Calculated properties

| Crystal | Space group | System | Method | Remark | Result |
|---|---|---|---|---|---|
| hexagonal InPd3(0001) slab | No. 194 | slab thickness = 9.1 Å | rVV10 | doubtful | mean density of states in a window of roughly ±0.2 eV centred on E_F 1.056 states/eV per atom |
| hexagonal KRb2As(11-20) slab | No. 194 | slab thickness = 14.6 Å | DFT-LDA | - | mean density of states in a window of roughly ±0.2 eV centred on E_F 0.646 states/eV per atom |
| SrMgAg2Zn2 | P-3m1 | (11-20) surface, 6.8 Å film | GGA-PBEsol | doubtful | mean density of states in a window of roughly ±0.2 eV centred on E_F 0.579 states/eV per atom |
| monoclinic AlAg2La8(010) slab | No. 12 | slab thickness = 7.7 Å | r²SCAN | doubtful: the cells may differ in a second way, such as a distortion that only some of them made, so their differences needn't come from the stated change | mean density of states in a window of roughly ±0.2 eV centred on E_F 1.303 states/eV per atom |
| orthorhombic MoV3 | No. 71 | - | WC | - | mean density of states in a window of roughly ±0.2 eV centred on E_F 1.298 states/eV per atom; avg. Fermi velocity v_F 3.340 10⁵ m/s |
| tetragonal CoHf4P(101) slab | No. 124 | slab thickness = 8.1 Å | SOGGA | - | mean density of states in a window of roughly ±0.2 eV centred on E_F 0.931 states/eV per atom |
| cubic MoYRa2O6(110) slab | No. 225 | slab thickness = 11.9 Å | GGA-PBEsol | - | mean density of states in a window of roughly ±0.2 eV centred on E_F 0.511 states/eV per atom |
| LaZnSi | P63/mmc | (11-20) surface, 4.2 Å film | HSE | - | mean density of states in a window of roughly ±0.2 eV centred on E_F 0.802 states/eV per atom |
| NiPt3W | - | (010)-oriented film, thickness ≈ 14 Å, indices referred to the ordered cell | DFT-LDA | - | mean density of states in a window of roughly ±0.2 eV centred on E_F 0.903 states/eV per atom |
| SrRh2Bi2 | P21/m | (010) surface, 9.5 Å film | rev-vdW-DF2 | - | mean density of states in a window of roughly ±0.2 eV centred on E_F 0.756 states/eV per atom |
| orthorhombic Ru2LaB2(010) slab | No. 70 | slab thickness = 6.8 Å | r²SCAN | - | mean density of states in a window of roughly ±0.2 eV centred on E_F 0.707 states/eV per atom |
| monoclinic Ta2PtS4Se2 | No. 12 | free-standing 2D crystal, layer count 1 | DFT-LDA | - | mean density of states in a window of roughly ±0.2 eV centred on E_F 0.175 states/eV per atom |
| AgCu9 | Cmmm | (100) surface, 3.6 Å film | r2SCAN+SOC | doubtful: the k-mesh, or the interpolation on it, may be too coarse | mean density of states in a window of roughly ±0.2 eV centred on E_F 0.374 states/eV per atom |
| rhombohedral In4Ag2PdLa | No. 166 | - | r²SCAN | - | mean density of states in a window of roughly ±0.2 eV centred on E_F 0.415 states/eV per atom |
| rhombohedral NbAlC2(11-20) slab | No. 166 | slab thickness = 9.3 Å | WC | - | mean density of states in a window of roughly ±0.2 eV centred on E_F 0.291 states/eV per atom |
| Mg4PdBi | C2/c | (001) surface, 5.3 Å film | TM | - | mean density of states in a window of roughly ±0.2 eV centred on E_F 0.359 states/eV per atom |
| rhombohedral Al4Rh3(0001) slab | No. 166 | slab thickness = 13.4 Å | r²SCAN | - | mean density of states in a window of roughly ±0.2 eV centred on E_F 0.450 states/eV per atom |
| tetragonal IrZrBa(100) slab | No. 129 | slab thickness = 9.3 Å | r²SCAN | - | mean density of states in a window of roughly ±0.2 eV centred on E_F 1.110 states/eV per atom |
| FeSi | Pm-3m | (110) surface, 9.7 Å film | rMS-RPBEl | - | mean density of states in a window of roughly ±0.2 eV centred on E_F 0.345 states/eV per atom |
| La5InSe4 | I4/m | (110) surface, 13.7 Å film | r2SCAN+SOC | - | mean density of states in a window of roughly ±0.2 eV centred on E_F 0.448 states/eV per atom |
| rhombohedral Cu2NiSr(11-20) slab | No. 160 | slab thickness = 6.2 Å | AM05 | - | mean density of states in a window of roughly ±0.2 eV centred on E_F 0.627 states/eV per atom |
| cubic ZnCo2Si | No. 225 | - | vdW-DF3-opt2 | doubtful: the average over energy may be far from the value at the Fermi level itself, and can even change the other way | mean density of states in a window of roughly ±0.2 eV centred on E_F 0.673 states/eV per atom |
| CaAu2In2 | - | (100) film, about 9 Å thick (on the ordered crystal's own axes) | HSE | - | mean density of states in a window of roughly ±0.2 eV centred on E_F 0.508 states/eV per atom |
| orthorhombic Ga5Zr3(100) slab | No. 63 | slab thickness = 8.8 Å | HISS | - | mean density of states in a window of roughly ±0.2 eV centred on E_F 0.371 states/eV per atom |